Simulation summary

SmMnSbO [P4/nmm], at 600 K | r2SCAN meta-GGA | frequency at 50% cumulative lattice thermal conductivity for 100 nm grains: 71 cm⁻¹ | frequency at 90% cumulative lattice thermal conductivity for 100 nm grains: 356 cm⁻¹